Calculated properties

HSE06 predicts that L12 Pt<sub>3</sub>Ag has a mean Fermi velocity of 6.677 10⁵ m/s.

rev-vdW-DF2 predicts that Zr<sub>2</sub>TiS<sub>3</sub>Se<sub>3</sub> (R3) (remark: doubtful: the gap is so narrow that the bands may be crossed or inverted) has a calculated smallest direct gap of 0.649 eV.

MACE-MPA-0 (machine-learned potential) gives SrFe<sub>7</sub>O<sub>12</sub> (Im-3) a shear modulus (Hill average) of 57.69 GPa, a Young's modulus (Hill average) of 154.0 GPa, an elastic constant C11 of 216.0 GPa, an elastic constant C12 of 125.0 GPa, an elastic constant C44 of 67.63 GPa and a Poisson's ratio (Hill average) of 0.335.

HSEsol gives Bi2FeAlO6 (P4/mmm) a magnetic moment of 0.5 μB/atom.